First-principles data

Ag3Al5 in Cm, +2% biaxial strain in the (001) plane | DFT-PBEsol | density of states within about 0.2 eV of the Fermi energy: 0.287 states/eV per atom | strain energy per atom: 6.189 meV atom⁻¹ | average in-plane stress (tensile positive): 2.677 GPa
La2Sc4Sb2S in Cm | DFT-r2SCAN | density of states within about 0.2 eV of the Fermi energy: 0.902 states/eV per atom
Mn2Fe3Pt2Pd in Pmm2 | DFT-PBEsol (remark: not the ground state; doubtful) | density of states within about 0.2 eV of the Fermi energy: 0.904 states/eV per atom | electron spin polarization in an energy window around E_F: -36.35 %
delta′-NbN, uniaxially strained by +3% along [11-20], zero transverse strain | optPBE-vdW | density of states within about 0.2 eV of the Fermi energy: 0.222 states/eV per atom | average v_F: 4.290 10⁵ m/s | strain energy per atom: 15.89 meV atom⁻¹ | uniaxial tensile stress (negative in compression): 15.53 GPa
Ba3Pb4 in Immm | DFT-r2SCAN | density of states within about 0.2 eV of the Fermi energy: 0.596 states/eV per atom
Ti3S3Se2Te in P3m1 | GFN1-xTB (tight binding) (remark: doubtful: it relaxed to a cell whose proportions differ from the given one's by over 8%) | density of states within about 0.2 eV of the Fermi energy: 1.120 states/eV per atom
VNi5 in C2/m | vdW-DF-cx | density of states within about 0.2 eV of the Fermi energy: 1.039 states/eV per atom
YGaPbSi in P4/mmm | r²SCAN+SOC | density of states within about 0.2 eV of the Fermi energy: 0.437 states/eV per atom
Zr2TiWN4 in C2/m, biaxial ε_∥ = -1.5%, (100) plane | rMS-RPBEl | density of states within about 0.2 eV of the Fermi energy: 0.301 states/eV per atom
Sc2Pt6B in Fm-3m | AM05 | density of states within about 0.2 eV of the Fermi energy: 0.706 states/eV per atom
TaPd2Au in R-3m | WC | density of states within about 0.2 eV of the Fermi energy: 0.672 states/eV per atom | average v_F: 5.474 10⁵ m/s
Sr2PdCd in P4/mmm | OFR2 | density of states within about 0.2 eV of the Fermi energy: 0.583 states/eV per atom
PbHgSe2 in C2/m | DFT-PBEsol | density of states within about 0.2 eV of the Fermi energy: 0.170 states/eV per atom
Pd5PbAs in P4/mmm | WC | density of states within about 0.2 eV of the Fermi energy: 0.453 states/eV per atom
AgCu2GaSe4 in I-42m | mTASK | density of states within about 0.2 eV of the Fermi energy: 0.654 states/eV per atom
FeS in P63/mmc | DFT-PBEsol | density of states within about 0.2 eV of the Fermi energy: 1.051 states/eV per atom | G_H: 99.04 GPa | VRH Young's modulus: 255.8 GPa | second-order elastic constant C11: 317.4 GPa | second-order elastic constant C12: 157.5 GPa | second-order elastic constant C13: 125.7 GPa
YAuPb in P63/mmc, at the lattice parameters of YCuPb | r²SCAN+rVV10 | density of states within about 0.2 eV of the Fermi energy: 0.443 states/eV per atom
YGe2 in I41/amd, biaxial ε_∥ = -2%, (001) plane | DFT-HSE06 | density of states within about 0.2 eV of the Fermi energy: 0.321 states/eV per atom | strain energy per atom: 8.709 meV atom⁻¹ | average in-plane stress (tensile positive): -3.281 GPa
Mg4Pt3Al in P4/mmm | DFT-HSE06 | density of states within about 0.2 eV of the Fermi energy: 0.263 states/eV per atom
Lu2CuO4 in I4/mmm | N12 | density of states within about 0.2 eV of the Fermi energy: 0.098 states/eV per atom
TaVCo3Cu in R3m | DFT-HSE06 (remark: doubtful: the cells may be in different spin or electronic states, so their differences needn't come from the stated change) | density of states within about 0.2 eV of the Fermi energy: 0.300 states/eV per atom
Pt2Al3 in P-3m1, -2.4% strain applied along the [0001] axis | rMS-RPBEl | density of states within about 0.2 eV of the Fermi energy: 0.183 states/eV per atom | uniaxial tensile stress (negative in compression): -7.193 GPa
Hf6CSb in R-3 | DFT-HSE06 | density of states within about 0.2 eV of the Fermi energy: 0.305 states/eV per atom
BiTiF6 in R-3 | DFT-r2SCAN | density of states within about 0.2 eV of the Fermi energy: 0.653 states/eV per atom | electron spin polarization in an energy window around E_F: 100 % | maximum site-projected spin moment: 0.899 μB
NiPt5Cu4 in P4/mmm | DFT-r2SCAN | density of states within about 0.2 eV of the Fermi energy: 0.794 states/eV per atom | electron spin polarization in an energy window around E_F: -23.28 % | G_H: 73.85 GPa | VRH Young's modulus: 199.1 GPa | second-order elastic constant C11: 341.2 GPa | second-order elastic constant C12: 150.3 GPa
Pt4Mn5 in I4/mmm, at the lattice parameters of Pt4Ni5 | optPBE-vdW (remark: doubtful) | density of states within about 0.2 eV of the Fermi energy: 0.995 states/eV per atom | electron spin polarization in an energy window around E_F: -9.78 % | maximum site-projected spin moment: 2.166 μB
BaRuPF in P4/nmm, +1% strain applied along the [100] axis | MS-PBEl | density of states within about 0.2 eV of the Fermi energy: 0.269 states/eV per atom
FeV2TeSe5 in Cm, on the lattice of FeV2TeS5 | rVV10 | density of states within about 0.2 eV of the Fermi energy: 0.554 states/eV per atom | electron spin polarization in an energy window around E_F: -40.98 % | maximum site-projected spin moment: 2.056 μB
NiAuSn4 in P4/mmm, on the lattice of NiAuIn4 | DFT-r2SCAN | density of states within about 0.2 eV of the Fermi energy: 0.371 states/eV per atom
SnGe in Amm2 | AM05 | density of states within about 0.2 eV of the Fermi energy: 0.394 states/eV per atom
In3Al2N4As in Imm2, biaxial ε_∥ = +0.8%, (001) plane | GAM | density of states within about 0.2 eV of the Fermi energy: 0.088 states/eV per atom | strain energy per atom: 0.764 meV atom⁻¹ | average in-plane stress (tensile positive): 1.126 GPa
Pd2CuSn in Fm-3m, P = 4 GPa | DFT-r2SCAN | density of states within about 0.2 eV of the Fermi energy: 0.353 states/eV per atom | average v_F: 9.928 10⁵ m/s | relative enthalpy ΔH vs. the P4/mmm polymorph: -34.95 meV atom⁻¹